First-principles data

Q: What does r2SCAN meta-GGA give for BaSrInTaO6 in I-4?
A: The crystallographic density Dx is 7.37 g/cm³, the energy relative to competing phases is 14 meV atom⁻¹ and the E_coh is 6.09 eV atom⁻¹.

Q: What does r2SCAN meta-GGA give for Cs3ErAs2 in Ia-3?
A: The crystallographic density Dx is 5.11 g/cm³ and the energy relative to competing phases is 109 meV atom⁻¹.

Q: What does r2SCAN meta-GGA give for Ce3C2N in P-3m1?
A: The crystallographic density Dx is 7.40 g/cm³, the E_coh is 6.02 eV atom⁻¹ and the N(EF) is 0.805 per eV per atom.

Q: What does r2SCAN meta-GGA give for β-tellurium dioxide?
A: The crystallographic density Dx is 5.50 g/cm³ and the E_coh is 3.67 eV atom⁻¹.
Experimentally, it has a density of 5.9 g/cm³ (tellurite, specific gravity of mineral). Experimentally, TeO2 (P41212) has a cohesive energy of 3.57 eV per atom (heats of formation).